Calculated properties

shorted capacitor of wurtzite Al0.67Sc0.33N (0001) on Pt(111) and under Nb-ended NbN(111), 8 cation planes thick, ordered alloy with zigzag chains of the rarer cation, fcc Pt and rock-salt NbN strained to fit the film, abrupt single-domain model, polarized away from the top interface, at the interface that the polarization points toward by r²SCAN+rVV10 (remark: not checked against measurements; the top electrode is strained by up to 5.0%) → interfacial Al–Pt contact density (Al in the film, Pt in the electrode) 7.2 per nm², minimum distance between Al in the film and Pt in the electrode 2.52 Å, avg. contact length, film Al to electrode Pt 2.53 Å, interfacial Sc–Pt contact density (Sc in the film, Pt in the electrode) 14.5 per nm², minimum distance between Sc in the film and Pt in the electrode 2.71 Å, avg. contact length, film Sc to electrode Pt 3.12 Å
Bi3SbTe6 (R-3m, rhombohedral), chromium at an interstitial site, ordered phase of the alloy by DD-RSH-CAM (remark: a lower state may be missing; spin-orbit coupling matters here, and is left out; less sure for a partly filled d or f shell; this method missed its lab check) → (+1/+2) charge transition level above the VBM 0.36 eV, (+1/+2) charge transition level below the CBM 0.21 eV
S adsorbed on clean Nb(110), coverage 19.6 nm⁻², reaction 1/2 S2(g) → S(surface), simulation cell with a 0.92 nm² cross-section parallel to the surface by r²SCAN+rVV10 (remark: this method missed its lab check; a rebuilt layer, which a real surface needn't reach) → integral reaction energy at this coverage, averaged from zero coverage -3.33 eV, interval-averaged reaction energy (coverage from 13.0/nm² to the current coverage) -2.89 eV
transition state for S diffusion into Mo(111), 1.9 S/nm², most stable surface site ↔ most stable subsurface site at 2.15–4.3 Å depth by rev-vdW-DF2 (remark: the saddle leads to a state with a displaced host atom) → S vibrational frequency (lower of two transverse modes, frozen lattice) 413 cm^-1, frozen-host vibration frequency of the sulfur atom for the harder of its two modes transverse to the path 500 cm^-1